DFT results

compound, symmetry, system, theory, remark, largest displacement of a host atom [Å]
ZrTiMo2Si4, Pmm2, "neutral O interstitial, 32-atom cell", r²SCAN, -, 0.483
ScInAl2N4, P3m1, "neutral Al vacancy (site 1 of 4), 48-atom cell", r²SCAN, "doubtful: the cell, or its vacuum, may be too small for this result", 1.585